Simulation summary

SnGe4Si (space group Pm), neutral Sn vacancy (next to 4 Ge), 24-atom cell / DFT (LDA) / density of states within about 0.4 eV of the Fermi level: 0.183 states/eV per atom
Mn3Se4Te2 (space group P3m1), Se-site S (site 3 of 4), 1 in 16 / DFT (LDA) / density of states within about 0.4 eV of the Fermi level: 0.491 states/eV per atom / spin polarisation near the Fermi level: 26.97 % / net spin moment of the cell: 36.66 μB / largest spin moment on one atom: 3.611 μB
Be17Ta2 (space group R-3m), neutral Be vacancy (10-fold site), 38-atom cell / DFT-HSE06 / density of states within about 0.4 eV of the Fermi level: 0.160 states/eV per atom
Mg5Zn (space group R32), Zn-site Hg, 1 in 8 / DFT (LDA) (remark: doubtful) / density of states within about 0.4 eV of the Fermi level: 0.337 states/eV per atom
CrRu3 (space group P63/mmc) / WC / density of states within about 0.4 eV of the Fermi level: 1.081 states/eV per atom
Pb2CdS2Se (space group I4/mmm) / DFT (LDA) / density of states within about 0.4 eV of the Fermi level: 0.156 states/eV per atom
Ca4Ag2ZnGa (space group R-3m), Ag-site Au, 1 in 8 / DFT-HSE06 / density of states within about 0.4 eV of the Fermi level: 0.507 states/eV per atom
LaTiSb2 (space group P4/nmm), neutral Ti-on-La antisite defect, 32-atom cell / DFT-PBEsol / density of states within about 0.4 eV of the Fermi level: 0.784 states/eV per atom
Zr3Zn3N (space group Fd-3m), Zr-site Ta, 1 in 12 / OFR2 / density of states within about 0.4 eV of the Fermi level: 0.632 states/eV per atom
Zr4N3 (space group P-1), N-site C (site 1 of 2), 1 in 12 / DFT-r2SCAN / density of states within about 0.4 eV of the Fermi level: 0.357 states/eV per atom
TiRu2Ni2Al3 (space group Cm) / DFT-HSE06 / density of states within about 0.4 eV of the Fermi level: 0.307 states/eV per atom
NbO (space group Pm-3m), Nb-site Ag, 1 in 12 / DFT-HSE06 / density of states within about 0.4 eV of the Fermi level: 0.274 states/eV per atom
Sn4S3Se2Te3 (space group P3m1), neutral Sn-site vacancy (site 2 of 4), 36-atom cell / DFT-r2SCAN / density of states within about 0.4 eV of the Fermi level: 0.165 states/eV per atom
TiPtNiZn (space group I-4m2) / DFT-HSE06 (remark: doubtful: the average over energy may be far from the value at the Fermi level itself, and can even change the other way) / density of states within about 0.4 eV of the Fermi level: 0.231 states/eV per atom
Pd2Sn (space group Pnma) / DFT-HSE06 / density of states within about 0.4 eV of the Fermi level: 0.263 states/eV per atom
RuZn6 (space group Fm-3m), Zn-site Cu, 1 in 24 / BEEF-vdW / density of states within about 0.4 eV of the Fermi level: 0.337 states/eV per atom